substitutional Zn on Al sites at the Σ3 (112)[1$\bar{1}$0] STGB in CsCl-structured NiAl, solute coverage 2.49 atoms/nm² by r²SCAN -> closest Zn-Ni approach 2.46 Å, closest Zn-Al approach 2.54 Å, Δδ$_n$ (normal expansion, relative to clean GB) -0.01 Å